Calculated properties

Formula & System & Theory & Remark & Standard ΔG at 25 °C [kJ/mol] \\
\hline
aqueous conversion of [Mo(C6H4O2)(H2O)4]⁺ (octahedral, quartet, ligand bound by 2 phenolic O) to [Mo(C6H5O2)(OH)(H2O)4]⁺ (octahedral, quartet, ligand bound by 1 phenolic O, protonated at phenolic O) & balanced by liquid water; ligand, in any protonation state: catecholate & LC-ωPBE-D3(BJ)/SMD//B3LYP-D4 with no outer waters & not checked against measurements; a structure keeps a stray imaginary mode & 25.7 \\
aqueous conversion of [Mg(C2O4)(OH)(H2O)3]⁻ (octahedral, singlet, ligand bound by 2 carboxyl O) to [Mg(C2O4)(OH)(H2O)2]⁻ (trigonal bipyramidal, singlet, ligand bound by 2 carboxyl O) & balanced by liquid water; ligand, in any protonation state: oxalate & ωB97M-V/SMD//B3LYP-D4 with no outer waters & not checked against measurements & -1.5 \\
the aqueous conversion of [In(C2HO4)(H2O)5]²⁺ (octahedral, singlet, ligand bound by 1 carboxyl O, protonated at carboxyl O) to [In(C2HO4)(H2O)4]²⁺ (octahedral, singlet, ligand bound by 2 carboxyl O, protonated at carboxyl O) & balanced by liquid water; ligand, in any protonation state: oxalate & LC-ωPBE-D3(BJ)/SMD//B3LYP-D4 with no outer waters & not checked against measurements & -2.4 \\
aqueous conversion of [Y(C4H5O6)(H2O)6]²⁺ (dodecahedral, singlet, ligand bound by 1 alcohol OH and 1 carboxyl O, protonated at alcohol O, carboxyl O and coordinated alcohol O) to [Y(C4H5O6)(H2O)7]²⁺ (dodecahedral, singlet, ligand bound by 1 carboxyl O, protonated at alcohol O ×2 and carboxyl O) & balanced by liquid water; ligand, in any protonation state: L-tartrate & ωB97M-V/SMD//B3LYP-D4 with no outer waters & not checked against measurements & 20.6 \\
aqueous conversion of [Zr(C9H6NO)(OH)3(H2O)] (distorted octahedral, singlet, ligand bound by 1 phenolic O and 1 ring N) to [Zr(C9H6NO)(OH)3(H2O)2] (octahedral, singlet, ligand bound by 1 phenolic O) & balanced by liquid water; ligand, in any protonation state: 8-hydroxyquinolinate & ωB97M-V/SMD//B3LYP-D4 with no outer waters & not checked against measurements & 34.7 \\
the aqueous conversion of [Au(C2H3O2)(OH)(H2O)2]⁺ (square planar, singlet, ligand bound by 1 carboxyl O) to [Au(C2H4O2)(OH)2(H2O)]⁺ (square planar, singlet, ligand bound by 1 carboxyl O, protonated at carboxyl O) & balanced by liquid water; ligand, in any protonation state: acetate & ωB97M-V/SMD//B3LYP-D4 with no outer waters & not checked against measurements & -2.5 \\
the aqueous conversion of [Bi(C2O4)(OH)(H2O)3] (pentagonal pyramidal, singlet, ligand bound by 2 carboxyl O) to [Bi(C2O4)(OH)(H2O)] (seesaw, singlet, ligand bound by 2 carboxyl O) & balanced by liquid water; ligand, in any protonation state: oxalate & PBE0-D3(BJ)/SMD//B3LYP-D4 with no outer waters & not checked against measurements & -6.5 \\
aqueous conversion of [FeCl3(OH)(H2O)]⁻ (trigonal bipyramidal, sextet) to [FeCl3(OH)]⁻ (tetrahedral, sextet) & water gained or lost referenced to the liquid & PBE0-D3(BJ)/SMD//B3LYP-D4 with no outer waters & not checked against measurements & -22.8 \\
aqueous conversion of [TiO(C2H6O2)(H2O)3]²⁺ (distorted octahedral, singlet, ligand bound by 2 alcohol OH, protonated at coordinated alcohol O ×2) to [TiO(C2H6O2)(H2O)4]²⁺ (octahedral, singlet, ligand bound by 1 alcohol OH, protonated at alcohol O and coordinated alcohol O) & balanced by liquid water; ligand, in any protonation state: ethylene glycol & PBE0-D3(BJ)/SMD//B3LYP-D4 with no outer waters & not checked against measurements & 12.5 \\
aqueous conversion of [Fe(C8H4O4)(H2O)4]⁺ (octahedral, sextet, ligand bound by 2 carboxyl O) to [Fe(C8H5O4)(OH)(H2O)3]⁺ (octahedral, sextet, ligand bound by 2 carboxyl O, protonated at carboxyl O) & balanced by liquid water; ligand, in any protonation state: phthalate & LC-ωPBE-D3(BJ)/SMD//B3LYP-D4 with no outer waters & not checked against measurements & 11.7 \\
aqueous conversion of [Zr(C4H4O4)(OH)2(H2O)2] (distorted octahedral, singlet, ligand bound by 2 carboxyl O) to [Zr(C4H5O4)(OH)3(H2O)2] (octahedral, singlet, ligand bound by 1 carboxyl O, protonated at carboxyl O) & balanced by liquid water; ligand, in any protonation state: succinate & PBE0-D3(BJ)/SMD//B3LYP-D4 with no outer waters & not checked against measurements & -1.5 \\
the aqueous conversion of [Fe(C2H7NO)2(H2O)2]²⁺ (octahedral, quintet, ligand bound by 2 alcohol OH and 2 amine N, protonated at coordinated alcohol O ×2) to [Fe(C2H7NO)2(H2O)3]²⁺ (octahedral, quintet, ligand bound by 1 alcohol OH and 2 amine N, protonated at alcohol O and coordinated alcohol O) & balanced by liquid water; ligand, in any protonation state: ethanolamine & ωB97M-V/SMD//B3LYP-D4 with 12 explicit outer waters and a learned potential's vibrations & not checked against measurements; unsure by about 10 kJ/mol & 7.0 \\
aqueous conversion of [TaO(C6H8N3O2)(OH)2] (distorted octahedral, singlet, ligand bound by 1 amine N, 1 carboxyl O and 1 ring N, protonated at ring N) to [TaO(C6H8N3O2)(OH)2(H2O)] (octahedral, singlet, ligand bound by 1 amine N and 1 carboxyl O, protonated at ring N) & balanced by liquid water; ligand, in any protonation state: L-histidinate & ωB97M-V/SMD//B3LYP-D4 with no outer waters & not checked against measurements & 19.6 \\
aqueous conversion of [Zn(C3H4N2)3(H2O)3]²⁺ (octahedral, singlet, ligand bound by 3 ring N, protonated at ring N ×3) to [Zn(C3H4N2)3(H2O)2]²⁺ (trigonal bipyramidal, singlet, ligand bound by 3 ring N, protonated at ring N ×3) & balanced by liquid water; ligand, in any protonation state: imidazole & PBE0-D3(BJ)/SMD//B3LYP-D4 with no outer waters & not checked against measurements & -17.7 \\
aqueous conversion of [ScBr(H2O)5]²⁺ (octahedral, singlet) to [ScBr(H2O)7]²⁺ (square antiprismatic, singlet) & water gained or lost referenced to the liquid & ωB97M-V/SMD//B3LYP-D4 with no outer waters & not checked against measurements & 13.1 \\
aqueous conversion of [Ba(C6H5O7)(H2O)5]⁻ (distorted dodecahedral, singlet, ligand bound by 1 alcohol OH and 2 carboxyl O, protonated at coordinated alcohol O) to [Ba(C6H5O7)(H2O)4]⁻ (capped trigonal prismatic, singlet, ligand bound by 1 alcohol OH and 2 carboxyl O, protonated at coordinated alcohol O) & balanced by liquid water; ligand, in any protonation state: citrate & ωB97M-V/SMD//B3LYP-D4 with no outer waters & not checked against measurements & 6.8 \\
aqueous conversion of [Bi(NH2OH)(OH)(H2O)6]²⁺ (distorted dodecahedral, singlet, ligand bound by 1 amine N, protonated at O on N) to [Bi(NH2OH)(OH)(H2O)5]²⁺ (pentagonal bipyramidal, singlet, ligand bound by 1 O on N, protonated at amine N) & balanced by liquid water; ligand, in any protonation state: hydroxylamine & PBE0-D3(BJ)/SMD//B3LYP-D4 with no outer waters & not checked against measurements & -18.3 \\
aqueous conversion of [Ru(C2H4NO2)(OH)3(H2O)] (octahedral, triplet, ligand bound by 1 amine N and 1 carboxyl O) to [Ru(C2H4NO2)(OH)3(H2O)2] (octahedral, singlet, ligand bound by 1 amine N) & balanced by liquid water; ligand, in any protonation state: glycinate & PBE0-D3(BJ)/SMD//B3LYP-D4 with no outer waters & not checked against measurements & 55.4 \\
the aqueous conversion of [Zn(C2H6O7P2)(H2O)4] (octahedral, singlet, ligand bound by 2 phosphoryl O, protonated at alcohol O and phosphoryl O ×2) to [Zn(C2H6O7P2)(H2O)4] (trigonal bipyramidal, singlet, ligand bound by 1 phosphoryl O, protonated at alcohol O and phosphoryl O ×2) & ligand, in any protonation state: 1-hydroxyethane-1,1-diphosphonate & r2SCAN-D4/SMD//B3LYP-D4 with no outer waters & not checked against measurements & 18.9 \\
aqueous conversion of [Sn(C3H4N2)2(H2O)2]²⁺ (distorted seesaw, singlet, ligand bound by 2 ring N, protonated at ring N ×2) to [Sn(C3H4N2)2(H2O)]²⁺ (trigonal pyramidal, singlet, ligand bound by 2 ring N, protonated at ring N ×2) & balanced by liquid water; ligand, in any protonation state: imidazole & r2SCAN-D4/SMD//B3LYP-D4 with no outer waters & not checked against measurements & 7.4 \\
the aqueous conversion of [Al(C6H15NO3)(H2O)5]³⁺ (octahedral, singlet, ligand bound by 1 alcohol O, protonated at alcohol O ×2 and amine N) to [Al(C6H16NO3)(OH)(H2O)4]³⁺ (octahedral, singlet, ligand bound by 1 alcohol OH, protonated at alcohol O ×2, amine N and coordinated alcohol O) & balanced by liquid water; ligand, in any protonation state: triethanolamine & ωB97M-V/SMD//B3LYP-D4 with 12 explicit outer waters and a learned potential's vibrations & not checked against measurements; unsure by about 10 kJ/mol & 17.0 \\
aqueous conversion of [Pt(C2H6NO)(H2O)2]⁺ (square planar, singlet, ligand bound by 1 alcohol O and 1 amine N) to [Pt(C2H7NO)(OH)(H2O)]⁺ (square planar, singlet, ligand bound by 1 alcohol OH and 1 amine N, protonated at coordinated alcohol O) & balanced by liquid water; ligand, in any protonation state: ethanolamine & r2SCAN-D4/SMD//B3LYP-D4 with no outer waters & not checked against measurements & 4.3 \\
aqueous conversion of [Zn(NH2OH)3(H2O)3]²⁺ (octahedral, singlet, ligand bound by 1 O on N and 2 amine N, protonated at O on N ×2 and amine N) to [Zn(NH2OH)3(H2O)2]²⁺ (trigonal bipyramidal, singlet, ligand bound by 3 amine N, protonated at O on N ×3) & balanced by liquid water; ligand, in any protonation state: hydroxylamine & PBE0-D3(BJ)/SMD//B3LYP-D4 with no outer waters & not checked against measurements & 4.5 \\
aqueous conversion of [Hf(C3H4O3)(H2O)6]²⁺ (dodecahedral, singlet, ligand bound by 1 alcohol O and 1 carboxyl O) to [Hf(C3H5O3)(OH)(H2O)5]²⁺ (dodecahedral, singlet, ligand bound by 1 alcohol OH and 1 carboxyl O, protonated at coordinated alcohol O) & balanced by liquid water; ligand, in any protonation state: L-lactate & LC-ωPBE-D3(BJ)/SMD//B3LYP-D4 with no outer waters & not checked against measurements & 4.9 \\